{"formula": "VBO4", "sg": "I-4", "xc": "r2SCAN", "remark": "without LO-TO splitting", "highest-frequency Γ mode without LO–TO splitting [cm^-1]": 1068}
{"formula": "triclinic K₂Co(SeO₄)₂·2H₂O", "sg": "P-1", "xc": "r2SCAN+U", "rms vibrational amplitude of H in the a direction at 298 K [Å]": 0.178, "rms displacement of H along the b axis at 298 K [Å]": 0.207, "√⟨u_c²⟩ of H at 298 K [Å]": 0.178, "rms vibrational amplitude of Se in the a direction at 298 K [Å]": 0.092, "rms displacement of Se along the b axis at 298 K [Å]": 0.113, "√⟨u_c²⟩ of Se at 298 K [Å]": 0.117}
{"formula": "β-FeP₄", "xc": "r2SCAN", "Fe root mean square displacement (1D RMSD) at 0 K [Å]": 0.034, "P root mean square displacement (1D RMSD) at 0 K [Å]": 0.042}
{"formula": "CrB-type VB", "sg": "Cmcm", "case": "conduction electrons", "xc": "r2SCAN + spin-orbit coupling", "remark": "The undoped crystal's own electrons and holes change the coefficient by 10 μV/K or more up to 10²¹ per cm³ at 300 K, up to 10²¹ at 600 K and up to 10²¹ at 900 K, and the second set's often at heavier doping and lower temperature too. Those values hang on the overlap, and on giving electrons and holes the same relaxation time. r2SCAN can close a real gap. HSE06 gives these bands no gap", "Seebeck coefficient (1e+18 cm⁻³ doping, 900 K) [μV K⁻¹]": -38, "Seebeck coefficient (1e+19 cm⁻³ doping, 900 K) [μV K⁻¹]": -38, "Seebeck coefficient (1e+20 cm⁻³ doping, 900 K) [μV K⁻¹]": -38, "Seebeck coefficient (1e+21 cm⁻³ doping, 900 K) [μV K⁻¹]": -36}
{"formula": "natalyite (NaVSi₂O₆)", "xc": "r2SCAN+U", "calculated direct gap E_g^dir [eV]": 1.77}
{"formula": "cubic MoSBr", "sg": "F-43m", "xc": "HSE06", "high-frequency dielectric constant ε_∞": 6.99, "refractive index n": 2.64, "birefringence": 0.000, "below-gap reflectance": 0.203, "electronic polarizability α_e [Å³ per formula unit]": 10.0}
{"formula": "AlAsSe3", "sg": "C2/m", "xc": "r2SCAN+rVV10", "average frequency weighted by the Al partial VDOS [cm^-1]": 291, "average frequency weighted by the As partial VDOS [cm^-1]": 161, "average frequency weighted by the Se partial VDOS [cm^-1]": 139}
{"formula": "rock-salt YN", "sg": "Fm-3m", "case": "conduction electrons", "xc": "PBEsol on HSE06 bands", "remark": "The power factor isn't converged with the carriers' mesh of wavevectors", "total density-of-states effective mass at 300 K [m0]": 0.67, "effective DOS at 300 K [×10¹⁹ per cm³]": 1.4, "modelled thermopower at 300 K for a carrier density of 1 × 10¹⁸ cm⁻³ [μV K⁻¹]": -390, "PF_max (model, 300 K) [μW/(cm K²)]": 35, "high-frequency dielectric constant ε_∞": 9.50, "static relative permittivity": 85.8}